First-principles data

Task: estimate the PBEsol on HSE06 geometries result for a C–F defect pair (C(O)–F(O)) in monoclinic HfO2 [#14] (charge +2, spin 1/2, on the O site with 3 Hf at a mean 2.08 Å and the O site with 3 Hf at a mean 2.08 Å, about C1 symmetry, nucleus: O with 1 C at 1.45 Å and 3 Hf at 2.20 to 2.21 Å, 1.45 Å from the atom with the most spin).
Answer: isotropic hyperfine interaction with the oxygen-17 nucleus -5.99 MHz, A_dip(¹⁷O) (A∥ = A_iso + 2A_dip) -12.7 MHz, quadrupolar coupling constant χ of oxygen-17 -6.79 MHz and atomic spin population (Voronoi partitioning) 0.080 electrons

Q: What does HSE06 hybrid DFT give for a Ge–P defect pair (Ge(Si)–P(Si)) in quartz (O2Si) [#154] (charge 0, spin 1/2, about C1 symmetry, nucleus: O with 1 Si at 1.60 Å and 1 Ge at 1.78 Å, 1.78 Å from the atom with the most spin, the higher in isotropic coupling's size of 2 such) (remark: this charge is never the stable one)?
A: The isotropic hyperfine interaction with the oxygen-17 nucleus is -78.8 MHz, the A_dip(¹⁷O) (A∥ = A_iso + 2A_dip) is -5.68 MHz, the quadrupolar coupling constant χ of oxygen-17 is -6.32 MHz, the asymmetry parameter of the electric-field-gradient (EFG) tensor is 0.29, the atomic spin population (Voronoi partitioning) is 0.039 electrons and the s-orbital spin population in the atom's PAW sphere is 0.009 electrons.